DFT results

Within r2SCAN+rVV10, AlCsSiS4 [I-4] is found to have a net moment of 0.00 μB per atom.
Within DFT (PBEsol), Y2CI [P63/mmc] is found to have a resistivity at 300 K of a square wire 8 nm wide of 47.6 μΩ cm.
TiP2Se2S4 [Fdd2] (gap: HSE06, wavelength: 589, thickness: 500) was studied in r2SCAN+rVV10 with independent particles and HSE06's gap, where its spread of the onset of absorption between polarisations equals 0.01 eV, its absorption coefficient at 589 nm equals 0.00 per μm, its limiting solar efficiency of a film 500 nm thick equals 19.6 % and its electronic permittivity by independent particles equals 6.56.
Within r2SCAN with spin-orbit coupling, Sb2Te3 [P-3m1] is found to have an inversion energy by r2SCAN (negative if inverted) of 0.08 eV.
BiSc [P63/mmc] was studied in r2SCAN+rVV10, where its density equals 7.73 g/cm³, its energy above competing phases equals -187 meV/atom, its cohesive energy equals 4.24 eV/atom and its states at Fermi level equals 0.20 per eV per atom.
AuLuO2 [R-3m] (temperature: 300, mass of: Au, mass: 107.9) was studied in Boltzmann equation in r2SCAN, with Au's mass set to 107.9, where its mean lattice thermal conductivity at 300 K by the Boltzmann equation in r2SCAN, with one element's mass changed equals 8.47 W/(m K), its lattice thermal conductivity in its best direction at 300 K by the Boltzmann equation in r2SCAN, with one element's mass changed equals 9.12 W/(m K), its lattice thermal conductivity in its worst direction at 300 K by the Boltzmann equation in r2SCAN, with one element's mass changed equals 7.17 W/(m K), its ratio of the best direction's lattice thermal conductivity to the worst's at 300 K by the Boltzmann equation in r2SCAN, with one element's mass changed equals 1.27, its mean lattice thermal conductivity with one isotope of each element at 300 K by the Boltzmann equation in r2SCAN, with one element's mass changed equals 8.47 W/(m K) and its mean width of the phonons, as a share of their frequency, at 300 K by the Boltzmann equation in r2SCAN, with one element's mass changed equals 4.2 %.
Within HSE06 hybrid DFT, Sr2LaP2H [P-3m1] is found to have a theoretical band gap of 1.31 eV.
Within r2SCAN+rVV10, MoO2Cl2·H2O [Pmn21] is found to have a density of 3.00 g/cm³, an energy above competing phases of -5 meV/atom and a cohesive energy of 4.18 eV/atom.
Pb2SnIF5 [Cm] was studied in r2SCAN+rVV10, where its lowest optical vibration at Γ equals 38 cm⁻¹, its highest vibration at Γ, with the longitudinal shift equals 396 cm⁻¹ and its least principal static permittivity equals 15.95.
Within r2SCAN meta-GGA, InCdAgLu [F-43m] is found to have a density of 9.99 g/cm³, an energy above competing phases of 70 meV/atom, a cohesive energy of 2.94 eV/atom and a states at Fermi level of 0.27 per eV per atom.
NaNbSi2O7·3H2O [P1] was studied in HSE06 hybrid DFT, where its theoretical band gap equals 5.38 eV.
Within r2SCAN meta-GGA, chalcopyrite GaCuSe2 is found to have a net moment of 0.00 μB per atom.
Within r2SCAN meta-GGA, La3B2N3 [P2/m] is found to have a highest vibration at Γ, without the longitudinal shift of 1192 cm⁻¹, a lowest optical vibration of 82 cm⁻¹ and a root-mean-square frequency of the vibrations of 508 cm⁻¹.
half-Heusler ZnLiP was studied in r2SCAN meta-GGA, where its hole mass in the heaviest direction equals 0.366 mₑ and its holes' distance to the next band at their edge equals 0.00 eV.
Within DFT (PBEsol), KSrCu2P2 [P-3m1] is found to have a resistivity at 300 K of 15.0 μΩ cm.
W2Cs2O7 [P21/c] was studied in r2SCAN meta-GGA, where its volume equals 18.5 Å³ per atom.
RbAgTe [I41md] was studied in r2SCAN+rVV10, where its theoretical band gap equals 0.72 eV.
MoW2S6 [Cm] was studied in r2SCAN+D4, where its density-of-states mass of the electrons equals 1.33 mₑ, its electrons' least distance to the next band, among the states near their edge equals 0.06 eV, its electron mass in the lightest direction equals 0.40 mₑ, its electron mass in the heaviest direction equals 4.09 mₑ, its electrons' distance to the next band at their edge equals 0.23 eV and its density-of-states mass of the holes equals 0.80 mₑ.
CuAgI2 [I-42d] was studied in r2SCAN+rVV10, where its energy of formation equals -0.20 eV per atom.
Within r2SCAN meta-GGA, CaSb2O4 [P42/mbc] is found to have an energy of formation of -1.97 eV per atom.
Within HSE06 hybrid DFT, Hf2N2Se [P63/mmc] is found to have a theoretical band gap of 1.46 eV.
Within r2SCAN, from the optical spectrum, Zr2Se3 [C2/c] is found to have a plasma energy of the free electrons of 3.98 eV.
Hg2CdZnSe4 [I-4] was studied in r2SCAN+rVV10, where its energy of formation equals -0.50 eV per atom.
Within r2SCAN meta-GGA, Zn2Cu3S5 [P63/mmc] is found to have a volume of 18.0 Å³ per atom.